Simulation summary

At the r2SCAN+rVV10 level, monoclinic VOF3 (vanadium trifluoride oxide) (space group P2_1/c, monoclinic) shows a calculated band gap E_g of 3.79 eV.